Simulation summary

Q: What does r²SCAN give for an unsupported 1.02-nm-thick nanosheet with (100) faces, made of Al3Sc [Pm-3m] (thickness 5 atomic layers, two Al-terminated surfaces, plus an ordered top-side H adlayer, areal density 6 at./nm²)?
A: The relaxed interlayer spacing (layers 1 and 2 from the top) is 2.043 Å, the relaxed interlayer spacing (layers 2 and 3 from the top) is 2.037 Å and the relaxed interlayer spacing (layers 3 and 4 from the top) is 2.065 Å.

Task: estimate the ωB97M-V//ωB97X-D3(BJ) result for the IrH⁻ + F dissociation channel of isolated IrHF⁻ (remark: not checked against measurements; unsure, as CCSD(T) disagrees).
Answer: dissociation energy at 0 K 5.42 eV

Q: What does r2SCAN+rVV10//rev-vdW-DF2 give for the reaction Mo((CH3)3CN)2(N(CH3)2)2* → Mo((CH3)3CN)2(N(CH3)2)* + N(CH3)2* on Si-terminated Mo3Si(110) (remark: this method puts whole depositions too far uphill)?
A: The reaction energy (each species adsorbed separately) is -0.83 eV.

Q: What does CCSD(T)//PBE0-D3(BJ) give for the gas-phase reaction BH2OCH(CH2N(CH3)2)(CH3) → CH3N(CH3)CH2CHCH2 + BH2OH (remark: not checked against measurements)?
A: The reaction enthalpy at 298 K is 112.7 kJ/mol.

Q: What does HSE06-D3(BJ)//r2SCAN+rVV10 give for the etch step (*Si)SiCl3 → *SiCl + SiCl2(g) (SiCl2 leaving; once the site has reacted with 2 HCl) on Si(111) with one H on each top Si atom (cell area 1.15 nm²) (remark: r2SCAN+rVV10 missed its lab check on desorption)?
A: The reaction energy (to the separated products) is 1.95 eV and the desorption energy of the gaseous product is 0.50 eV.

Q: What does rev-vdW-DF2//r2SCAN+rVV10 give for the etch step (*NH)(*O)2SiF + HF(g) + NH3(g) → (*NH)(*O)SiF2 + *OH + NH3(g) (HF breaking the Si-O back bond, with NH3 as the proton's relay; NH in place of one of the site's O neighbours) on α-cristobalite SiO2(101) with 4.9 single silanols per nm² (1.63 nm² cell) (remark: not checked against measurements)?
A: The reaction energy (from the separated reactants to the separated products) is 0.27 eV, the reaction energy (from the separated reactants to the separated products, at the best site found) is -0.33 eV and the reaction energy (from the separated reactants to the adsorbed products, before desorption) is -0.30 eV.

Q: What does LAK on r2SCAN geometries give for As-doped Si (Fd-3m, 2.3×10²⁰ cm⁻³, 0.463 at.% substitutional As) (without spin-orbit coupling, periodic arrangement of neutral dopant atoms, undoped bulk r2SCAN cell dimensions) (remark: the same calculation in HSE06 missed its lab check)?
A: The optical effective mass (undoped host with as many electrons in rigid bands) is 0.317 m_e and the unscreened plasma energy (undoped host with as many electrons in rigid bands) is 0.999 eV.

Task: estimate the detailed balance with unit sticking on rev-vdW-DF2 result for CH3Br adsorbed on the Si-terminated (10-11) surface of hexagonal MoSi2 (remark: this method missed its lab check on binding energies).
Answer: log10 of the desorption rate constant in s⁻¹ (200 °C) 10.7, log10 of the desorption rate constant in s⁻¹ (300 °C) 11.3 and log10 of the desorption rate constant in s⁻¹ (400 °C) 11.7

Task: estimate the r2SCAN on r2SCAN+rVV10 geometries result for intact adsorbed hexafluorobutadiene on bare a-InGaZnO4 (surface concentration Γ = 0.86 nm⁻²) (remark: one small patch, and a learned potential made the glass; a bond of the surface opens).
Answer: shift of the vacuum level by the adsorbate (relative to the adsorbate-free surface) 0.51 eV

Task: estimate the PBE0-D3(BJ)//ωB97X-D3(BJ) result for the gas-phase dissociative electron attachment e⁻ + BMe2(OEt) → BMe(OEt) + CH3⁻ (remark: not checked against measurements).
Answer: thermochemical threshold energy at 0 K 4.31 eV

Task: estimate the r²SCAN result for W interstitial migration in Mo2N [I4_1/amd] (remark: not checked against measurements; the host's order may not be its lowest; the perfect host can distort, which makes this less sure; a lower, rearranged form of the interstitial may be missing).
Answer: energy of the true interstitial above the lowest form, where it takes a host atom's site 0.30 eV

Q: What does RPBE on r2SCAN+rVV10 geometries give for one Zn atom on free-standing monolayer 1H-WS2 with two neighbouring empty S columns (remark: the same calculation in r2SCAN+rVV10 missed its lab check)?
A: The binding energy (at its deepest site, against the free atom, positive if bound) is -0.04 eV, the energy relative to the free atom (at the transition state for passing through) is 2.32 eV, the energy relative to an adatom on the pristine sheet (at its deepest site) is -0.09 eV and the energy relative to an adatom on the pristine sheet (at the transition state for passing through) is 2.19 eV.

Q: What does ωB97M-V//ωB97X-D3(BJ) give for gaseous MoCl2(CO) (name: carbonyldichloromolybdenum)?
A: The Mo 4d share of the extra electron's orbital in the relaxed anion is 63 %, the C 2p share of the extra electron's orbital in the relaxed anion is 18 %, the O 2p share of the extra electron's orbital in the relaxed anion is 16 % and the root-mean-square radius of the extra electron's orbital in the relaxed anion is 1.6 Å.

Q: What does harmonic transition-state theory on r2SCAN+rVV10//rev-vdW-DF2 give for the loss of one H atom from adsorbed CH3NC(CH3)NCH to the Ru(0001) surface, leaving CH3NC(CH3)NC* and H* (remark: the same calculation in rev-vdW-DF2 missed its lab check on barriers)?
A: The log10 of the forward rate constant in s⁻¹ (200 °C) is 8.7, the log10 of the forward rate constant in s⁻¹ (300 °C) is 9.5, the log10 of the forward rate constant in s⁻¹ (400 °C) is 10.0 and the log10 of the backward rate constant in s⁻¹ (300 °C, per site at unit coverages) is 7.0.

Q: What does optB88-vdW//rev-vdW-DF2 give for N2H4(a) → NH2NH(a) + H(a) on the Mo(110) surface with a preadsorbed chlorine density of 8.9 atoms/nm² (A = 1.12 nm²) (remark: the same calculation in rev-vdW-DF2 missed its lab check on clean surfaces' barriers; the layer rearranges into a higher form than its reference, and a lower one may exist; the barrier may be too high, as the path starts above the reactants' lowest state)?
A: The activation barrier from the adsorbed reactant is 1.16 eV and the reverse activation barrier from the separately adsorbed products is 1.54 eV.

Q: What does GGA-PBEsol give for an adsorbed ruthenium cluster of 3 atoms on clean RuO2(110) (most stable horizontal arrangement) (remark: the slab's magnetism may be an artefact)?
A: The shortest Ru-Ru distance within the cluster is 2.31 Å, the shortest distance to a surface O atom is 1.91 Å, the net Bader charge on the cluster is 1.65 e, the net Hirshfeld spin moment on the cluster is 0.0 μB and the adhesion energy against the free cluster frozen in this shape (positive if bound) is 9.06 eV.

Task: estimate the PBE0-D3(BJ)//ωB97X-D3(BJ) result for the gas-phase dissociative ionization e⁻ + GaCl(NEtMe) → Ga(NEtMe) + Cl⁺ + 2 e⁻ (remark: not checked against measurements).
Answer: thermochemical threshold energy at 0 K 15.52 eV

Task: estimate the binary-encounter-Bethe (BEB) theory on Hartree-Fock orbitals with an ωB97M-V threshold result for gaseous ZrF2Cl2 (name: dichlorodifluorozirconium) (remark: not checked against measurements; Hartree-Fock's electronic state may differ from DFT's).
Answer: peak total electron-impact ionization cross section 10.7 Å² and electron energy at the peak of the ionization cross section 87 eV

Task: estimate the LAK ΔSCF on r2SCAN geometries result for an In atom (neighbours O at 2.06, 2.11, 2.15, 2.22 and 2.25 Å; nearest metal Zn at 3.21 Å) in In-Ga-Zn oxide (amorphous, 3:1:2 metal atomic ratio) (undefected host, quenched structure no. 5) (remark: not checked against measurements; a learned potential made the glass).
Answer: core-level In 3d binding-energy shift (relative to its element's mean in the defect-free film) 0.19 eV

Q: What does r²SCAN give for a N–Si defect pair (NO–SiIn) in bixbyite In2O3 [Ia-3] (charge 0, on the In site with 6 O at 2.13 to 2.23 Å, atom: N with 1 Si at 1.72 Å and 3 In at 2.20 to 2.22 Å, part of the defect)?
A: The Bader charge of N (ground state) is -1.83 e.

Q: What does rev-vdW-DF2 give for B2H6 on clean Cu(111) (undissociated, 1.14 molecules/nm²) (remark: the same calculation in r2SCAN+rVV10 missed its lab check)?
A: The adsorption energy (negative if bound) is -0.21 eV.

Task: estimate the PBE0-D3(BJ)//ωB97X-D3(BJ) result for the gas-phase dissociation VCp → V + Cp (remark: not checked against measurements; a ground state's spin is unsure).
Answer: bond dissociation energy at 0 K 3.91 eV

Q: What does optB86b-vdW give for a 5-layer stack of MoS2 in AbA BcB CbC AcA CbC stacking (stacking listed bottom to top, anions in uppercase) (remark: not checked against measurements)?
A: The valence band maximum relative to the vacuum above is -5.524 eV and the conduction band minimum relative to the vacuum above is -4.544 eV.

Q: What does HISS give for an O vacancy near the interface of amorphous Al2O3 on the (001) surface of bixbyite In2O3 (4.7 Å into the bixbyite In2O3 from interface 1, at a site bonded to 4 In, Fermi level at the VBM of bixbyite In2O3, against O2 molecules) (remark: one site in one model; not checked against measurements)?
A: The formation energy (charge +2) is -2.11 eV, the formation energy (charge +1) is 1.20 eV and the formation energy (charge 0) is 4.59 eV.

Q: What does a collision-limit estimate on ωB97M-V//PBE0-D3(BJ) give for the gas-phase reaction SiH2Me2 → SiH2Me + Me (remark: not checked against measurements)?
A: The log10 of an upper bound on the high-pressure rate constant in s⁻¹ (200 °C) is -23.6, the log10 of an upper bound on the high-pressure rate constant in s⁻¹ (300 °C) is -16.2 and the log10 of an upper bound on the high-pressure rate constant in s⁻¹ (400 °C) is -11.1.

Q: What does B2GP-PLYP-D3(BJ)//ωB97X-D3(BJ) give for the gas-phase dissociation CO → C + O (remark: not checked against measurements)?
A: The bond dissociation energy at 0 K is 10.94 eV.

Task: estimate the r2SCAN+rVV10 result for α-PbO2-type TiO2 with 1 Al for Ti and 1 P for Ti in 16 formula units (lowest arrangement found, stress-free, space group P1) (remark: not checked against measurements; the α-PbO2-type cell's phonons weren't tested).
Answer: shortest lattice constant 4.491 Å, middle lattice constant 4.845 Å, longest lattice constant 5.432 Å, volume per formula unit 29.55 Å³ and largest displacement from an ideal site 0.24 Å

Q: What does HSE give for a substitutional Ir atom (IrGe) in diamond-cubic Ge [Fd-3m] (overall spin moment 0 μB when the defect charge is +1, 1 μB when it is 0)?
A: The mass-weighted displacement ΔQ between the charge states (+1/0) is 2.72 amu^½ Å and the largest displacement of an atom between the charge states (+1/0) is 0.10 Å.

Task: estimate the harmonic transition-state theory on rev-vdW-DF2 result for decomposition of adsorbed Ti(NH3)F to adsorbed TiF and adsorbed NH3 on N/Ti-terminated TiN(100) (remark: this method missed its lab check on barriers).
Answer: log10 of the forward rate constant in s⁻¹ (200 °C) 6.8, log10 of the forward rate constant in s⁻¹ (300 °C) 7.9 and log10 of the forward rate constant in s⁻¹ (400 °C) 8.7

Q: What does transition-state theory on ωB97M-V//r2SCAN+rVV10 give for the reaction [C6H5S]* + HfCp(NMe2)3 → NMe2* + [C6H5S]Hf(C5H5)(NMe2)2 (HfCp(NMe2)3 = (cyclopentadienyl)tris(dimethylamido)hafnium) at a full inhibitor layer of benzenethiol (bound by PhSH + OH* → C6H5S* + H2O; 4.2 per nm²), less one molecule per cell, on amorphous HfO2 with 6.7×10¹⁴ OH/cm² (lateral cell area 1.19 nm², under 10 Pa of gas) (remark: not checked against measurements; from a constrained structure, not a true saddle; one patch of a glass that a learned potential made; with estimated vibrations)?
A: The log10 of the net rate per site in s⁻¹, ignoring competing reactions (150 °C) is -13.1, the log10 of the net rate per site in s⁻¹, ignoring competing reactions (250 °C) is -12.0 and the log10 of the net rate per site in s⁻¹, ignoring competing reactions (350 °C) is -11.2.

Task: estimate the r2SCAN+rVV10 result for a surface Ir atom (bonded to 9 Ir, and to C of the adsorbate; 0.1 Å above the adsorbate-free surface's top heavy atom; one of 2 alike) beside reacted InMe3 (split into CH3In (on Ir) and 2 × CH3 (on Ir)) on adsorbate-free Ir(111) (surface concentration Γ = 0.98 nm⁻²) (remark: other products may be lower).
Answer: shortest bond length Ir-Ir 2.71 Å, longest bond length Ir-Ir 2.78 Å and bond length Ir-C (to the adsorbate) 2.12 Å

Task: estimate the r2SCAN with HSE06 band edges result for the Co interstitial (Co(i)) in macedonite (PbTiO3) (at the chemical-potential limit giving the lowest formation energy, Δμ(Co) = 0 eV (elemental reference)) (remark: a lower state may be missing; an unsure finite-size correction; not checked against measurements).
Answer: formation energy with Fermi level at valence band top (charge +5) -1.90 eV